Calculated properties

Crystal	System	Functional	Remark	Result
Si(111) with one H on each top Si atom	etch step (*Si)SiF3 → *SiF + SiF2(g) (SiF2 leaving), surface unit cell of 1.15 nm²	transition-state theory on r2SCAN+rVV10	this method missed its lab check on barriers; the products lie above the transition state	log10 of the rate constant of crossing the barrier in s⁻¹ (25 °C) -24.4; log10 of the rate constant of crossing the barrier in s⁻¹ (250 °C) -8.2; log10 of the rate constant of crossing the barrier in s⁻¹ (600 °C) 0.4
hydroxylated (101) surface of α-cristobalite SiO$_2$, 4.9 OH nm⁻², all single silanols	reaction O-Hf(NEtMe)3* → O-HfH(NEtMe)2* + MeN=CHMe (β-hydride elimination; following O-H* + Hf(NEtMe)4 → O-Hf(NEtMe)3* + HNEtMe; the grafted Hf is bonded to one O and one OH of the surface), surface cell area 1.63 nm²	transition-state theory on RPBE//r2SCAN+rVV10	not checked against measurements; the products lie above the transition state; the saddle may be that of another motion	log10 of the rate constant of crossing the barrier in s⁻¹ (100 °C) -7.4; log10 of the rate constant of crossing the barrier in s⁻¹ (200 °C) -3.1; log10 of the rate constant of crossing the barrier in s⁻¹ (300 °C) -0.3; log10 of the rate constant of crossing the barrier in s⁻¹ (400 °C) 1.7
otherwise clean Si(001)-2×1, with its top two layers of Ge	reaction Cl* + H* → HCl(g) (recombinative desorption) at the two atoms of one dimer (Ge-Cl and Ge-H), surface cell area 2.36 nm²	transition-state theory on HSE06-D3(BJ)//r2SCAN+rVV10	r2SCAN+rVV10 missed its lab check on barriers; the products lie above the transition state	log10 of the rate constant of crossing the barrier in s⁻¹ (400 °C) 1.1; log10 of the rate constant of crossing the barrier in s⁻¹ (600 °C) 3.9; log10 of the rate constant of crossing the barrier in s⁻¹ (800 °C) 5.7; log10 of the rate constant of crossing the barrier in s⁻¹ (1000 °C) 6.9